Computed values

When a neutral missing Fr atom (VFr) (4-fold site) in Fr4IrO4 in C2/m, monoclinic (periodic cell with 36 atoms) is calculated with r²SCAN+D3(BJ) (remark: not the ground state; doubtful), the total spin magnetic moment of the cell is 5.003 Bohr magnetons and the maximum spin magnetic moment on a single atom is 1.345 Bohr magnetons.
When Cr3W3Pt2 in R32, rhombohedral is calculated with OFR2 (remark: doubtful: it includes the strain energy of another functional's geometry), the E_f is 0.00 eV per atom.